Calculated properties

- Sc3SiS2 (Immm): DFT-r2SCAN C11 170 GPa, C12 33.8 GPa, C13 72.2 GPa, C22 227 GPa, C23 32.3 GPa, C33 174 GPa
- monoclinic YAuGeTe3 (No. 11): r2SCAN+rVV10 (remark: elastically unstable) C11 43.5 GPa, C12 10.8 GPa, C13 16.8 GPa, C22 72.0 GPa, C23 17.4 GPa, C33 54.6 GPa
- monoclinic Bi5Cu2O12 (No. 12): DFT-r2SCAN C44 52.1 GPa, C55 37.9 GPa, C66 57.2 GPa, C15 12.3 GPa, C25 -4.7 GPa, C35 -19.8 GPa
- trigonal La3P2S (No. 164): r2SCAN+rVV10 C11 141 GPa, C12 43.5 GPa, C13 58.1 GPa, C33 121 GPa, C44 63.5 GPa, C14 21.4 GPa
- tetragonal Au4Zn3Al (No. 139): DFT-r2SCAN C11 190 GPa, C12 84.0 GPa, C13 135 GPa, C33 147 GPa, C44 53.1 GPa, C66 6.4 GPa
- triclinic Cu2V6O15 (No. 2): r2SCAN+U C44 40.4 GPa, C55 40.2 GPa, C66 45.3 GPa, C14 -2.2 GPa, C15 2.6 GPa, C16 -4.9 GPa
- monoclinic BiIr4S8 (No. 12): DFT-r2SCAN C11 201 GPa, C12 83.3 GPa, C13 73.6 GPa, C22 236 GPa, C23 68.0 GPa, C33 234 GPa
- Ag2V3TeS6 (Pm): DFT-r2SCAN C44 25.5 GPa, C55 51.8 GPa, C66 25.8 GPa, C15 0.3 GPa, C25 -0.6 GPa, C35 1.3 GPa